[HSE06] Na2O in P-62m: theoretical band-gap energy = 3.30 eV
[r²SCAN+U] CrCoRbF6 in C2/m: theoretical band-gap energy = 2.67 eV
[HSE06] rhombohedral AlBiO3 in R3c: theoretical band-gap energy = 4.07 eV
[r2SCAN] Pd2F5 in C2: theoretical band-gap energy = 0.73 eV
[r²SCAN+rVV10] Cu3KS3 in Fmmm: theoretical band-gap energy = 0.00 eV
[HSEsol] Ag2Cs2BrCl5 in I4mm: theoretical band-gap energy = 0.21 eV
[HSE06] BiSr2I in R-3m: theoretical band-gap energy = 1.56 eV
[r²SCAN+D4] AgLiTe2F10 in C2: theoretical band-gap energy = 4.03 eV
[HSE06] InTaOs2 in Fm-3m: theoretical band-gap energy = 0.19 eV
[HSE06] PdCu2Sr2O4Cl2 in I4/mmm: theoretical band-gap energy = 2.77 eV
[evGW0] CaC2 in C2/m: theoretical band-gap energy = 5.09 eV
[r²SCAN+rVV10] CaTlI3 in Cmcm: theoretical band-gap energy = 3.61 eV